Computed values

compound	space group	case	theory	result
CaLa₂Ga₃	P4/mmm, #123	-	BLYP	formation energy -0.52 eV per atom
EuOH	R3̄m, #166	-	PBEsol+SOC	magnetic moment 1.99 μB per atom
SiGe3	I-42d	-	SevenNet-l3i5 (machine-learned potential)	formation energy 0.00 eV per atom
CsGaC₂S₆	R3̄, #148	-	PET-OMat-S (machine-learned potential)	formation energy -0.14 eV per atom
La₄Ga₂O	I4/mmm, #139	-	DFT (PBEsol)	lowest optical phonon at the zone centre (negative if imaginary) 24.48 cm⁻¹
TiMoSi₃C₅	P3m1, #156	(0001) in-plane biaxial strain of -1%	HSE06 hybrid DFT	density of states within about 0.2 eV of the Fermi level 0.224 states/eV per atom
monoclinic wolframite scandium orthoniobate	-	(001) in-plane biaxial strain of +1%	DFT (PBEsol)	volume 11.6 Å³ per atom
Cs₂KAlCl₆	Fm3̄m, #225	-	DFT-LDA	computed band gap 4.80 eV
YRh₂Sn	I4/mmm, #139	-	HSE06 hybrid DFT	volume 17.8 Å³ per atom
ZnSc₂HfO₆	R3̄, #148	-	DFT (PBEsol)	volume 12.0 Å³ per atom
Y₃PdZn₂	P3̄m1, #164	-	r2SCAN meta-GGA	resistivity from phonons at 300 K (in the basal plane) 33.71 μΩ cm; resistivity from phonons at 300 K (along c) 38.10 μΩ cm; electron-phonon coupling constant λ 0.426; electrons' mean free path at 300 K 5.133 nm
Ru₄Al₃Ge	Pmmm, #47	-	HSE06 hybrid DFT	formation energy -0.77 eV per atom
SnPbSi₂O₈	Cmm2, #35	-	HSE06 hybrid DFT	computed smallest direct gap 2.789 eV; hole mass (harmonic mean over directions) 1.623 m_e; shear modulus (Hill average) 122.6 GPa; Young's modulus (Hill average) 311.6 GPa; Poisson's ratio (Hill average) 0.271; longitudinal speed of sound in a polycrystal 7.481 km/s
Sr₂AlBiO₆	I4/m, #87	-	r2SCANh	computed band gap 2.24 eV
blue gold (AuIn₂)	-	-	DFT (PBEsol)	lowest optical phonon at the zone centre (negative if imaginary) 117.9 cm⁻¹; electron-phonon coupling constant λ 0.389; electrons' mean free path at 300 K 15.62 nm
TaAgAl	I4mm, #107	same cell size and shape as TaPtAl	WC	density of states within about 0.2 eV of the Fermi level 0.455 states/eV per atom; mean Fermi velocity 4.424 10⁵ m/s